Simulation summary

According to HSE06 on r2SCAN geometries, an H atom (neighbours Ga at 1.65 Å (which has 3 O), Zn at 1.70 Å (3 O); nearest O at 2.52 and 2.75 Å) at an O vacancy holding two H (charge +2; as one H on metal and a hydroxyl; the missing O was bonded to 1 In, 1 Ga and 2 Zn; nearest metals Ga at 1.9 Å, Zn at 2.1 Å, Zn at 2.5 Å, In at 2.6 Å and Ga at 3.5 Å) in non-crystalline InGaZnO₄ formed by cooling at 3 kelvin per picosecond (remark: such values missed their lab check, which had only other elements; a learned potential made the glass; includes a lasting rearrangement of the glass) has a ²H C_Q of 0.082 MHz and an EFG tensor asymmetry of 0.27.